Computed values

| crystal | symmetry | case | functional | result |
|---|---|---|---|---|
| tetragonal Cs2TaClBr5 | No. 107 | substitutional Nb on the Ta site, 1 out of 4 | DFT-PBEsol | density of states within about 0.4 eV of the Fermi level 0.760 states/eV per atom |
| hexagonal Nb4SnC2S | No. 187 | neutral Sn monovacancy, 32-atom supercell | DFT-PBEsol | density of states within about 0.4 eV of the Fermi level 0.457 states/eV per atom |
| Ba4LaSn3O12 | Im-3m | - | r2SCAN+SOC | density of states within about 0.4 eV of the Fermi level 0.632 states/eV per atom |
| tetragonal Ca3Mg4La | No. 123 | neutral antisite La on the Ca sublattice (site 1 of 2), 32-atom supercell | DFT-r2SCAN | density of states within about 0.4 eV of the Fermi level 0.882 states/eV per atom |
| tetragonal Ti2NbSn | No. 131 | - | OFR2 | density of states within about 0.4 eV of the Fermi level 1.373 states/eV per atom |
| monoclinic Ti3WGeSi7 | No. 3 | neutral Si monovacancy (site 6 of 7), 36-atom supercell | DFT-PBEsol | density of states within about 0.4 eV of the Fermi level 0.390 states/eV per atom |
| CaCuBN | P4/nmm | neutral B vacancy, 32-atom cell | DFT-HSE06 | density of states within about 0.4 eV of the Fermi level 0.210 states/eV per atom |
| HfRhNi4 | F-43m | Mn substituting for Rh, 1 in 4 | DFT-HSE06 | density of states within about 0.4 eV of the Fermi level 0.427 states/eV per atom; spin polarisation near the Fermi level -36.87 %; net spin moment of the cell 11.89 μB; largest spin moment on one atom 4.242 μB |